First-principles data

| Formula | Space group | Functional | Remark | Result |
|---|---|---|---|---|
| HoCo6Ge6 | P6/mmm | r2SCAN | - | bare plasma frequency ωpl 2.19 eV; rms electron group velocity at EF 3.34 ×10⁵ m/s; interconnect figure of merit ρλ 36.4 ×10⁻¹⁶ Ω m²; ωp,min 1.71 eV; Drude plasma energy (maximum over directions) 2.93 eV; ρ0λ along the best axis 21.5 ×10⁻¹⁶ Ω m² |
| Cr₃Mn₂KTe₈ | C2/m | HSE06 | - | computed electronic band gap 0.00 eV |
| Ag2MnTeO6 | R3 | HSE06 | - | computed electronic band gap 2.49 eV |
| CuPd₄La₂P₃ | P4̄m2 | r2SCAN | - | volume-normalized absorption cross section of a small nanosphere in water (400–700 nm) 16 μm²/μm³; volume-normalized absorption cross section of a small nanosphere in water (700–1350 nm) 7.9 μm²/μm³ |
| NiCoYP₂ | I4̄m2 | r2SCAN | metallic, and in good metals electrons carry most of the heat | B/G ratio 1.54; longitudinal wave velocity 6.65 km s⁻¹; shear wave velocity 3.93 km s⁻¹; Debye velocity 4.35 km s⁻¹; Debye temperature θD 539 K; glass limit of κ_lat 1.4 W/m·K |
| Sc5Pd2 | Ibam | r2SCAN | - | bare plasma frequency ωpl 1.83 eV; rms electron group velocity at EF 1.62 ×10⁵ m/s; interconnect figure of merit ρλ 26.5 ×10⁻¹⁶ Ω m²; ωp,min 1.47 eV; Drude plasma energy (maximum over directions) 2.33 eV; ρ0λ along the best axis 17.7 ×10⁻¹⁶ Ω m² |
| InAg₃Mg₂ | Cmmm | r2SCAN | - | volume-normalized absorption cross section of a small nanosphere in water (400–700 nm) 10 μm²/μm³; volume-normalized absorption cross section of a small nanosphere in water (700–1350 nm) 4.4 μm²/μm³ |
| Fr4AmO4 | C2/m | r²SCAN+rVV10 | - | local magnetic moment on Am 4.61 μB |
| Y2Pt4InSn3 | P-4m2 | r2SCAN | - | computed electronic band gap 0.00 eV |
| ordered Ta₀.₅Nb₀.₅Pd₃ | Pmm2 | r2SCAN | - | mean atomic volume 15.2 Å3/atom |
| UAsTe | I4/mmm | r2SCAN | - | average net Bader charge per U atom 1.68 e; average net Bader charge per As atom -0.71 e; average net Bader charge per Te atom -0.97 e |
| Na4CdH6 | Cc | r2SCAN | - | energy above the ground-state hull 43 meV atom⁻¹; E_coh 1.93 eV/atom; theoretical density 1.96 g cm⁻³ |
| V₂ScBiO₈ | P3̄m1 | HSE06 | - | computed direct gap Eg^dir 4.25 eV; computed band gap in the presence of spin-orbit coupling 3.37 eV; computed smallest direct gap including spin–orbit coupling (SOC) 3.62 eV |
| NdPr₂Rb₃O₆ | C2/m | r2SCAN | - | heat of formation -2.76 eV/atom |
| Na2Ba3PaS6 | C2/m | r²SCAN+rVV10 shifted to the HSE06 gap | - | refractive index in the long-wavelength limit 2.10; ε_inf 4.42; real refractive index (589 nm) 2.20; birefringence in the long-wavelength limit 0.037; birefringence Δn at 589 nm 0.053; energy at which direct absorption first reaches 1 per micrometre 2.26 eV |
| Rb3AgMn2Br8 | P-3m1 | HSE06 | - | max abs(m) in Mn atomic spheres 4.37 μB |
| Sr4MnSnO8 | P4/mmm | r²SCAN+U | - | elastic stiffness constant C11 252 GPa; elastic stiffness constant C12 57.6 GPa; elastic stiffness constant C13 78.7 GPa; elastic stiffness constant C33 249 GPa; elastic stiffness constant C44 68.6 GPa; elastic stiffness constant C66 75.4 GPa |
| PaCe₂Tl₂S₆ | C2/m | r²SCAN+rVV10 | - | total magnetic moment per atom 0.27 Bohr magnetons per atom |
| SnGaPdIrSr | P4/nmm | r2SCAN | - | electronic density of states at the Fermi level N(EF) 0.53 per eV per atom |
| KAgS₂O₈ | P1̄ | r2SCAN | - | valence-band separation Ev1 − Ev2 0.12 eV |
| VCaO₂ | R3̄m | r²SCAN+U | - | average net Bader charge per Ca atom 1.48 e; average net Bader charge per V atom 1.48 e; average net Bader charge per O atom -1.48 e |
| ZrMnNi | Amm2 | r2SCAN | - | heat of formation -0.30 eV/atom |
| Au₃FeTi₈ | P4/mmm | r2SCAN | - | mean Ti Bader volume 13.1 Å^3; mean Fe Bader volume 17.9 Å^3; mean Au Bader volume 23.0 Å^3 |
| Mg2AgAl3 | P63/mmc | r2SCAN | - | occupation n_4d per Ag atom 9.7; silver 4d band centre (filled states only, Fermi level at zero) -6.30 eV; occupation n_3p per Al atom 2.8; aluminum 3p band centre (filled states only, Fermi level at zero) -3.83 eV |